Calculated properties

Sn6Cu2Au3Co in C2/m, (100) surface, 13.0 Å film by HSE06 -> WF 4.68 eV
Zn3Ag4Zr2 in Fmmm, (001) surface, 13.4 Å film by PBEsol -> WF 4.65 eV
Fe2AlV in F222 by MACE-MPA-0 (machine-learned potential) -> mean atomic volume 12.1 Å^3/atom
Mo3CsS3 in P6_3/m by CAM-B3LYP (remark: doubtful: the run may have ended in a false, metastable or unconverged electronic or spin state) -> computed widest gap in the density of states around EF 2.309 eV, computed energy gap between occupied and unoccupied states 2.309 eV
AuCaBa3 in Pm-3m, neutral V(Ca), 35-atom cell by PBEsol -> mean outward relaxation of the nearest neighbours around the defect 0.077 Å, maximum host-atom displacement 0.082 Å
FePtPdNi in R3m, (11-20) surface, 8.0 Å film by HSE06 -> WF 4.51 eV
Bi2NiF8, two-dimensional (2D) nanosheet by r2SCAN+rVV10 -> maximum site-projected spin moment 1.750 μ_B
MnCaSb2 in P4/nmm, (101) surface, 11.9 Å film by optB86b-vdW (remark: not the ground state) -> WF 4.33 eV
MoTa2N3 in P-6m2, (11-20) surface, 5.8 Å film by HISS -> average DOS within approximately ±0.2 eV of the Fermi level 0.338 states/eV per atom
SnCuBa in C2/m, (010) surface, 8.7 Å film by HSE06 (remark: doubtful: it includes the strain energy of another functional's geometry) -> γ_surf 0.78 J/m^2
NbTlOBr4 in C2, two-dimensional (2D) nanosheet, 2 layers by SCAN+rVV10 -> ionisation energy 6.93 eV
Pt2NbMg in P4/mmm, (110) surface, 8.1 Å film by r2SCAN -> γ_surf 2.08 J/m^2
Ir3Ru in P6_3/mmc, (0001) surface, 10.9 Å film by LDA (remark: doubtful: it includes the strain energy of another functional's geometry) -> γ_surf 2.87 J/m^2
Al2MoZr3N2 in P3m1, (11-20) surface, 4.8 Å film by HSE06 -> computed energy gap 0.00 eV
GaCuZr in Pnma, (100) surface, 12.9 Å film by HISS -> computed energy gap 0.00 eV
MnZr2Hf6 in P-62m, Ti(Zr), 1 in 6 by HSEsol -> average DOS within approximately ±0.4 eV of the Fermi level 0.881 states/eV per atom